Calculated properties

Crystal & Symmetry & Theory & Narrowing of HSE06's band gap by spin-orbit coupling [eV] \\
\hline
AgPb2SbTe4 & P4/mmm, no. 123 & HSE06 with spin-orbit coupling & 0.00 \\
As2Zn3 & Pn-3m, no. 224 & HSE06 with spin-orbit coupling & 0.00 \\
Sc2CuGa3 & I-42d & HSE06 with spin-orbit coupling & 0.00 \\
LiPbH3 & Pm-3m & HSE06 with spin-orbit coupling & 0.09 \\